Compound; Symmetry; Case; Theory; Mean specific surface energy [J m-2]; Mean tensile surface stress averaged over in-plane directions [N/m]
ZnHg2Te3; Cc, No. 9; (110) surface plane, outermost layer Hg, subsurface Te and Hg and, on the other side, outermost layer Te, subsurface Hg and Te; r2SCAN+rVV10; 0.42; 0.0
Ir2Zr4N; Fd-3m, No. 227; (111) surface plane, outermost layer Zr3N, subsurface Ir and, on the other side, outermost layer Ir, subsurface 3 Zr; r2SCAN; 2.06; 2.2
NiBi12O20; I23, No. 197; (100) surface plane, outermost layer 2 O, subsurface 4 Bi and, on the other side, outermost layer 2 O, subsurface Bi2O2; r2SCAN; 0.58; -0.2
Al2Y6O; Fm-3m, No. 225; (111) surface plane, outermost layer O, subsurface Y3Al and, on the other side, outermost layer Y3Al, subsurface Y3Al; r2SCAN; 0.97; 0.1